{"compound": "ilmenite polymorph of CdZrO₃", "system": "unstressed", "method": "HSE06 on r2SCAN+rVV10 geometries", "remark": "not checked against measurements; the ilmenite-type cell's phonons weren't tested", "total energy with respect to the perovskite phase [meV per formula unit]": -24.3}
{"compound": "an O vacancy with added 2 H near the interface of amorphous Al2O3 on amorphous InGa3Zn2O8", "system": "5.2 Å into the amorphous Al2O3 from interface 1", "method": "r2SCAN", "remark": "one site in one model; a lower structure may be missing; the passivant doesn't stay bonded at the defect; not checked against measurements", "DFT reaction energy of passivation against H₂ molecules, E_F at mid-gap in amorphous InGa₃Zn₂O₈ (negative values exothermic) [eV]": -2.43}
{"compound": "gaseous furan", "method": "CCSD(T)//ωB97X-D3(BJ)", "vertical ionization energy [eV]": 9.09, "IP_ad [eV]": 8.84}
{"compound": "SH⁻ + Y(SH) fragmentation channel in DEA to gaseous Y(SH)₂", "method": "CCSD(T)//ωB97X-D3(BJ)", "remark": "not checked against measurements", "thermodynamic threshold energy at 0 K [eV]": 1.23}
{"compound": "Mo(CO)_ads → Mo_ads + CO_ads step on Si-terminated MoSi₂(112) with the tetragonal structure", "method": "rev-vdW-DF2", "remark": "this method missed its lab check; the top lies below the separated reactants or products", "intrinsic activation energy of the surface step, from the adsorbed reactant [eV]": 1.16}
{"compound": "amorphous In-Ga-Zn-O (In:Ga:Zn = 1:1:2)", "system": "O atom (neighbours Zn at 1.95 Å (which has 4 O), Zn at 2.04 Å (4 O), In at 2.05 Å (5 O), In at 2.14 Å (6 O)), undefected host, quenched structure no. 1", "method": "r2SCAN", "remark": "not checked against measurements; a learned potential made the glass", "initial-state O 1s core-level binding energy shift relative to the O average in the defect-free film [eV]": -0.22}
{"compound": "Mo((CH3)3CN)2(N(CH3)2)2 adsorbed on Mo(110) precovered with 4.6 CN per nm²", "system": "periodic surface cell of 1.75 square nanometres", "method": "r2SCAN+rVV10//rev-vdW-DF2", "remark": "the same calculation in rev-vdW-DF2 missed its lab check on clean surfaces; the surface itself rearranges; the layer rearranges into a higher form than its reference, and a lower one may exist", "adsorbate binding energy (negative = attractive) [eV]": -2.52, "ΔΔE_ads vs. clean surface (positive = weaker binding) [eV]": 2.76}
{"compound": "wet-chemical oxidation of the silicon–germanium bond in Si(GeH₃)₂(OH)–GeH₃ (SiGe cluster model) by aqueous peracetic acid", "system": "3 additional explicit water molecules, 1 M etchant, single-step oxidation, alternative to the lowest pathway found", "method": "r2SCAN-D4/SMD//B3LYP-D4", "remark": "this method missed its lab check; ωB97M-V's barriers for Ge and SiGe are far above those from measured etch rates", "maximum Gibbs energy rise from the reactants or any minimum to a later transition state at 25 °C [kJ/mol]": 59.5}
{"compound": "wz-ZnO with a cation-site Mg concentration of 16.7%", "system": "(0001) film under +2% biaxial strain, one quasirandom Zn₄₀Mg₈O₄₈ supercell, lowest of the unconstrained polarization-reversal paths found, 48 f.u. reversed", "method": "LDA", "remark": "not checked against measurements", "transition-state energy for polarization switching, relative to the initial polar state [meV per formula unit]": 55.3}
{"compound": "gaseous ReO3Br⁺", "system": "doublet, cation of: bromotrioxorhenium", "method": "ωB97X-D3(BJ)", "maximum Hirshfeld N_α − N_β on one O atom": 0.89, "Hirshfeld spin population on the Br atom": -0.02}
{"compound": "solid C12H28O4Si (SMILES CC(C)O[Si](OC(C)C)(OC(C)C)OC(C)C)", "system": "molecular solid, I41/a, 2 f.u. per primitive cell", "method": "rev-vdW-DF2", "remark": "this method missed its lab check on differences between like compounds; probably too high, as the crystal has no thermal expansion or disorder", "S_gas − S_solid at 298 K and 1 bar [J/(mol K)]": 267}
{"compound": "the reaction CH3CH2CH2* → CH3CHCH2* + H* on Ru(10-15)", "method": "harmonic transition-state theory on RPBE//rev-vdW-DF2", "base-10 logarithm of the forward reaction rate constant in s⁻¹ at 200 °C": 12.2, "base-10 logarithm of the forward reaction rate constant in s⁻¹ at 300 °C": 12.3, "base-10 logarithm of the forward reaction rate constant in s⁻¹ at 400 °C": 12.4, "log10 of the reverse rate constant in s⁻¹ at 300 °C, per site at unit coverages": 6.9}
{"compound": "W(001)/o-Hf₀.₅Zr₀.₅O₂/W(001) heterostructure with excess O at an areal density of 6.0 nm⁻²", "system": "interstitial O (in the electrode's outer plane that the polarization points away from; nearest its centre are O at 0.0 Å, W at 1.9 Å and W at 2.0 Å) in a stack", "method": "PBEsol on r2SCAN geometries", "remark": "atoms' shifts narrowly missed their lab check; one small model of the interface; the stack has a lower, rebuilt form", "initial-state shift in the 4f binding energy of one hafnium atom caused by the defect centered 3.8 Å away [eV]": 0.05}
{"compound": "MoOBr₃* on the Mo/N-terminated β-Mo₂N(001) surface", "method": "RPBE//rev-vdW-DF2", "remark": "the same calculation in rev-vdW-DF2 missed its lab check", "adsorbate binding energy (negative = attractive) [eV]": -3.60, "reaction energy to form it from solid molybdenum and gaseous HBr, H₂O and H₂ [eV]": -4.51}
{"compound": "aqueous conversion of [Pb(NO3)2(H2O)2] (square pyramidal, singlet, ligand bound by 3 O) to [Pb(NO3)2(H2O)4] (pentagonal pyramidal, singlet, ligand bound by 2 O)", "system": "balanced by liquid water; ligand, in any protonation state: nitrate", "method": "ωB97M-V/SMD//B3LYP-D4 with 12 explicit outer waters and a learned potential's vibrations", "remark": "not checked against measurements; unsure by about 10 kJ/mol", "standard free energy change ΔG° at 25 °C [kJ/mol]": 9.0}
{"compound": "orthorhombic CaPtGa", "space_group": "Pnma, no. 62", "system": "r2SCAN-relaxed structure, b < a < c", "method": "r2SCAN+SOC", "average Fermi velocity [×10⁵ m/s]": 4.82}